{"formula": "the gas-phase dissociative ionization e⁻ + HfCl3(NHMe) → HfCl2(NHMe) + Cl⁺ + 2 e⁻", "xc": "PBE0-D3(BJ)//ωB97X-D3(BJ)", "remark": "not checked against measurements", "thermochemical threshold at 0 K [eV]": 18.21}
{"formula": "a-SiO2 with a surface OH coverage of 4.1 per nm²", "case": "reaction Mo(CO)6 → Mo(CO)5* + CO at a full inhibitor layer of methanesulfonic acid (bound by MeSO3H + OH* → CH3SO3* + H2O; 3.4 per nm²), less one molecule per cell,, surface cell area 1.45 nm², p = 10 Pa", "xc": "transition-state theory on optB88-vdW//r2SCAN+rVV10", "remark": "not checked against measurements; one patch of a glass that a learned potential made; the slab has a lower form; with estimated vibrations", "Arrhenius Ea of the reaction from the adsorbed state at 250 °C [eV]": 1.41, "log10(k/s⁻¹) from the adsorbed state at 250 °C": -0.6, "log10(k_−1/s⁻¹) for the reverse step at 250 °C": 11.9, "EA (Arrhenius) for volatile product desorption at 250 °C [eV]": 0.24, "lg(k_des/s⁻¹) for gaseous product desorption, T = 250 °C": 11.2, "decadic logarithm of the reaction probability per incident molecule at 250 °C": -8.1}
{"formula": "V4P3", "sg": "Cmcm", "xc": "RPBE//rev-vdW-DF2", "remark": "not checked against measurements", "ΔEf (from solid V and black phosphorus) [eV atom⁻¹]": -0.84}
{"formula": "the reaction CCHCH2CH(O)CHC* → CCHCH(O)CH2CC* + H* on W(110)", "xc": "harmonic transition-state theory on RPBE//rev-vdW-DF2", "200 °C forward rate constant, log10(k/s⁻¹)": 7.7, "300 °C forward rate constant, log10(k/s⁻¹)": 8.7, "400 °C forward rate constant, log10(k/s⁻¹)": 9.3, "log10(k_rev/s⁻¹) at 300 °C, per site at unit coverages": 0.5}
{"formula": "a-Ta2O5 with a surface OH coverage of 4.7 per nm²", "case": "reaction Ru(EtCp)(NC4H4) → RuC11H13N(H)* (in which the surface's O-H bond parts, with what it took from the surface in brackets; Ru(EtCp)(NC4H4) = (ethylcyclopentadienyl)(pyrrolyl)ruthenium), simulation cell cross-section 1.27 nm²", "xc": "r2SCAN+rVV10", "remark": "not checked against measurements; one patch of a glass that a learned potential made; the path is probably at a poor site; the slab has a lower form", "final-state energy with products adsorbed, relative to reactants at infinite separation [eV]": -1.74}
{"formula": "unsupported (-111) nanosheet comprising 6 cationic layers of m-ZrO2 (P21/c)", "case": "bare, defects per 44 Å²: 2 La on Zr and 1 V_O, dopant position: cation layer 1 (surface)", "xc": "r2SCAN+rVV10", "remark": "this method missed its lab check", "energy of segregation from the slab's innermost layers (negative when energetically favourable) [eV per La]": -1.388}
{"formula": "gas-phase dissociation Rh(OMe) → Rh + OCH3", "xc": "r2SCAN-D4//ωB97X-D3(BJ)", "remark": "not checked against measurements; a ground state's spin is unsure; an atom's spin-orbit lowering may be too small", "bond dissociation energy (BDE) at 0 K [eV]": 2.52}
{"formula": "gaseous SiH3CHSiH2CH3", "xc": "ωB97M-V//ωB97X-D3(BJ)", "remark": "not checked against measurements", "adiabatic EA [eV]": 1.80}
{"formula": "polar orthorhombic (Pca21) ZrO2 with Ti on 6.25% of the cation sites", "case": "(001) film at -2% biaxial strain, one quasi-random Zr30Ti2O64 cell, lowest unconstrained path found for polarization reversal in 32 formula units", "xc": "r2SCAN meta-GGA", "remark": "not checked against measurements; the path passes a structure below both polar states", "ferroelectric switching barrier [meV per formula unit]": 27.9}
{"formula": "Fe-doped m-HfO2 (P21/c), 6.25 cat% Fe, with 1.56% compensating O vacancies", "case": "zero external stress, random alloy modelled by one Hf30Fe2O63 SQS", "xc": "DFT (PBEsol)", "remark": "not checked against measurements", "ε∞ (mean)": 5.11}
{"formula": "monoclinic (P21/c) Hf0.5Zr0.5O2 with Yb on 18.8% of the cation sites and compensating vacancies on 4.69% of the O sites", "case": "stress-free, one quasi-random Hf13Zr13Yb6O61 cell", "xc": "DFT-LDA", "remark": "not checked against measurements; the monoclinic phase is strongly distorted", "min(apc, bpc, cpc) [Å]": 5.132, "intermediate edge length of the pseudocubic cell [Å]": 5.143, "maximum pseudocubic lattice parameter [Å]": 5.264}
{"formula": "dissociation of adsorbed CHCN into adsorbed CH and CN on the Al-terminated RuAl(100) surface", "xc": "rev-vdW-DF2", "breaking C–C bond length in the transition state [Å]": 2.12, "imaginary frequency of the transition state (magnitude, rigid slab) [cm⁻¹]": 268, "net QTAIM charge on the adsorbate in the transition state [e]": -2.99, "ZPVE correction to the forward barrier height [eV]": -0.10}
{"formula": "low-density a-InGaZnO4 (ρ = 5.24 g/cm³)", "case": "O atom (bonded to 2 In and 1 Ga; 2.89 Å from the defect) at interstitial H (charge -1; as H on metal; nearest metals Zn at 1.6 Å, Zn at 1.7 Å, Ga at 2.7 Å, Zn at 3.1 Å and In at 3.1 Å)", "xc": "r2SCAN meta-GGA", "remark": "such values missed their lab check; a learned potential made the glass; usually not the lowest form at this charge", "nuclear quadrupole coupling constant C_Q of ¹⁷O [MHz]": 5.49, "EFG asymmetry parameter η": 0.17}
{"formula": "the reaction Rh(CF3C(O)CC(CF3)O)* → Rh* + CF3C(O)CC(CF3)O* on Rh(211)", "xc": "RPBE//rev-vdW-DF2", "remark": "this method puts whole depositions too far uphill", "reaction energy for separately adsorbed reactants and products [eV]": 1.01}
{"formula": "Si(100)-(2×1), with one OH and one H on each dimer, and every OH on the same side of the row", "case": "reaction O-H* + BCl3 → O-BCl2* + HCl (first ligand exchange), 1.18 nm² cell", "xc": "r2SCAN+rVV10", "remark": "its k-points omit Γ, so the gap may be too wide", "vacuum-referenced LUMO level of the slab after the step and desorption of any gaseous product [eV]": -3.71}
{"formula": "Al", "sg": "Fm-3m, #225", "case": "Ru-F pair (Ru on Al's site and F off-centre on a vacant Al site), supercell size: 108 sites", "xc": "r2SCAN meta-GGA", "remark": "this method missed its lab check on indium's pairs in Cu and Ag; may include binding to the vacancy beside F; may not be converged with the k-mesh", "maximum binding energy among the configurations examined (attraction positive) [eV]": 0.138}
{"formula": "dissociation of adsorbed SiCH2CHCH2 into adsorbed CH2CHCH2 and Si on Ni/Si-terminated NiSi(111)", "xc": "harmonic transition-state theory on RPBE//rev-vdW-DF2", "remark": "a pose that displaces a surface atom is lower", "200 °C forward rate constant, log10(k/s⁻¹)": 13.0, "300 °C forward rate constant, log10(k/s⁻¹)": 13.1, "400 °C forward rate constant, log10(k/s⁻¹)": 13.1}
{"formula": "amorphous In-Ga-Zn-O (In:Ga:Zn = 1:3:2)", "case": "In atom (bonded to 5 O; to 6 O without the defect; 2.46 Å from the defect) at an O vacancy (charge 0; the missing O was bonded to 3 In and 1 Ga; nearest metals Ga at 1.7 Å, In at 2.2 Å, In at 2.5 Å, In at 2.6 Å and Zn at 3.1 Å)", "xc": "r2SCAN meta-GGA", "remark": "not checked against measurements; a learned potential made the glass; with the core hole its sign may differ", "In 1s binding energy shift without final-state effects, relative to the In average in the defect-free film [eV]": 0.15, "In 1s binding energy shift in the initial-state approximation, relative to the same atom without the defect [eV]": 0.30}
{"formula": "CoMo2B2", "sg": "Immm, #71", "case": "(100) surface orientation, in-plane transport direction orthogonal to [010], no grain boundaries, purely diffuse surface scattering", "xc": "r2SCAN + a Boltzmann size-effect model", "remark": "not checked against measurements; its bulk resistivity comes from a calculation that missed its lab check", "electrical resistivity as a 5 nm thin film at 295 K [μΩ-cm]": 40.4, "electrical resistivity as a 10 nm thin film at 295 K [μΩ-cm]": 33.5, "electrical resistivity as a 20 nm thin film at 295 K [μΩ-cm]": 30.0}
{"formula": "amorphous In-Ga-Zn-O (In:Ga:Zn = 1:3:6)", "case": "O atom (bonded to 1 In, 1 Ga and 2 Zn; 2.54 Å from the defect) at interstitial H (charge -1; as H on metal; nearest metals Ga at 1.6 Å, Ga at 2.3 Å, Zn at 2.6 Å, Zn at 3.1 Å and Zn at 3.3 Å)", "xc": "LAK on r2SCAN geometries", "remark": "such values missed their lab check; a learned potential made the glass; usually not the lowest form at this charge; the sign means little, as η is near 1", "nuclear quadrupole coupling constant C_Q of ¹⁷O [MHz]": 2.10}
{"formula": "Mo(110), with half a layer of O in threefold hollows (2×1)", "case": "C atom (in C2H5S; bonded to 3 H and C) of reacted EtSH (split into C2H5S (on Mo) and H (on Mo)), coverage 0.89 per nm²", "xc": "r2SCAN on r2SCAN+rVV10 geometries", "remark": "other products may be lower", "initial-state Bader charge of C (no core hole) [e]": 0.04}
{"formula": "gaseous TaEtCl3", "case": "name: trichloro(ethyl)tantalum", "xc": "binary-encounter-Bethe (BEB) theory on Hartree-Fock orbitals with an ωB97M-V threshold", "remark": "not checked against measurements; Hartree-Fock's electronic state may differ from DFT's", "total cross section for ionization by electron impact at 50 eV [Å²]": 17.6, "total cross section for ionization by electron impact at 70 eV [Å²]": 18.6, "total cross section for ionization by electron impact at 100 eV [Å²]": 18.0, "total cross section for ionization by electron impact at 200 eV [Å²]": 14.1, "total cross section for ionization by electron impact at 500 eV [Å²]": 8.19, "total cross section for ionization by electron impact at 1000 eV [Å²]": 4.94}
{"formula": "gas-phase reaction Ge(OEt)2 → GeH(OEt) + MeCHO", "xc": "r2SCAN-D4//PBE0-D3(BJ)", "remark": "not checked against measurements", "ΔH_298K for the reaction [kJ/mol]": 174.8}
{"formula": "fluorinated (111) surface of cubic bixbyite In2O3, 10.1 F atoms/nm²", "case": "etch step *InF4 + *O + HF(g) + HF(g) → *InF4-F + *O-H + HF(g) (HF splitting its H-F bond over InF4 and O, with a second HF as the proton's relay), 1.78 nm^2 surface supercell", "xc": "rev-vdW-DF2//r2SCAN+rVV10", "remark": "not checked against measurements; a barrierless path may exist; a higher saddle may lie on the way; other bonds change too; the saddle covers only a later part of the step; the saddle may be that of another motion; the surface has many forms, and lower ones may exist", "activation energy Ea, referenced to the adsorbed state [eV]": 0.58, "largest cumulative energy rise from any state to a later one on the reaction and desorption pathway [eV]": 0.99}
{"formula": "gas-phase reaction HMe-amd → CH3NC(CH3)NCH2 + H2", "case": "HMe-amd: N,N'-dimethylacetamidine", "xc": "rev-vdW-DF2//PBE0-D3(BJ)", "remark": "not checked against measurements", "ΔH_298K of reaction [kJ/mol]": 123.6}
{"formula": "SiC", "sg": "P63mc", "case": "Ga on Si's site at the Si core of the basal 90° Shockley partial, 4H polytype, Burgers vector 1/3⟨1-100⟩, line along ⟨11-20⟩, glide plane (0001), core structure: glide set, with the double-period reconstruction, one defect per 12.3 Å of line", "xc": "dielectric-dependent r2SCAN hybrid on r2SCAN geometries", "remark": "the same calculation in r2SCAN missed its lab check in Si", "segregation energy to the dislocation for charge state -1, sign chosen so that positive means attraction [eV]": 0.56}
{"formula": "the gas-phase dissociative ionization e⁻ + Ir(EtCp)(CO) → Ir(CO)⁺ + EtCp + 2 e⁻", "xc": "ωB97M-V//ωB97X-D3(BJ)", "remark": "not checked against measurements; a ground state's spin is unsure", "thermochemical threshold at 0 K [eV]": 11.62}
{"formula": "the gas-phase dissociation Zr(NMe2)(OH)3⁺ → Zr(NMe2)(OH)2⁺ + OH", "xc": "ωB97M-V//ωB97X-D3(BJ)", "remark": "not checked against measurements", "fragmentation energy at 0 K [eV]": 3.87}
{"formula": "Au", "sg": "Fm-3m, #225", "case": "Mo on Au's site at the top of the slip by 1/6[11-2] on (111)", "xc": "r2SCAN meta-GGA", "μ(Mo) at the nearest site to the fault plane [Bohr magnetons]": 2.56, "magnetic moment of Mo far from the fault [Bohr magnetons]": 2.43}
{"formula": "reaction Ni(CH3)Cl* + H* → NiCl* + CH4* on the Al/Ni-terminated NiAl(110) surface", "xc": "rev-vdW-DF2", "remark": "the saddle is only one stage's, and another may be higher; DFT didn't follow the whole path", "breaking Ni-C bond distance at the TS [Å]": 1.99, "length of the forming C-H bond in the transition state [Å]": 1.68, "imaginary frequency of the transition state (magnitude, rigid slab) [cm⁻¹]": 397, "net QTAIM charge on the adsorbate in the transition state [e]": -0.92, "ZPVE correction to the forward barrier height [eV]": 0.02}
{"formula": "GaP", "sg": "F-43m", "case": "Mn on Ga's site at the P core of the 30° Shockley partial, Burgers vector 1/6⟨112⟩, line along ⟨110⟩, glide plane (111), core structure: glide set, with its core atoms paired along the line, one defect per 15.4 Å of line", "xc": "r2SCAN meta-GGA", "remark": "this method missed its lab check in Si; includes the potential of a charged line, which depends on the cell", "segregation energy to the dislocation for charge state -1, sign chosen so that positive means attraction [eV]": 0.61}
{"formula": "N on O's site in amorphous In-Ga-Zn oxide (In:Ga:Zn = 5:1:6)", "case": "at an O site originally bonded to Zn at 1.99 Å, In at 2.05 Å, Zn at 2.12 Å, In at 2.31 Å", "xc": "r2SCAN meta-GGA", "remark": "a learned potential made the glass; not checked against measurements, and a related check on crystals missed; a single hole may be bound too weakly; one site in one model; in a larger cell the conduction band may take its electrons; the holes would rather be in the valence band", "U_eff [eV]": 1.46}